Simulation summary

orthorhombic Pd₆Au₅In(001) surface (space group Immm, No. 71), 18.7 Å thick by HSE06 (remark: doubtful) → average DOS within approximately ±0.2 eV of the Fermi level 0.311 states/eV per atom
tetragonal BaMnCoP₂(100) surface (space group I-4m2, No. 119), 7.6 Å thick by r2SCAN+rVV10 (remark: doubtful) → average DOS within approximately ±0.2 eV of the Fermi level 0.318 states/eV per atom, spin polarization around the Fermi energy 18.88 %, largest local magnetic moment (spin contribution) 3.573 μB
TiTaSn, (001)-oriented film, ca. 7 Å thick, outermost tin exchanged for lead by HISS → theoretical energy gap 0.0 eV
monoclinic Co₄Ni(100) surface (space group C2/m, No. 12), 7.1 Å thick by PBEsol → theoretical energy gap 0.0 eV